Computed values

r²SCAN predicts that intermetallic Sr4Zn (space group I4/mmm, no. 139) has a volume of 45 Å³ per atom.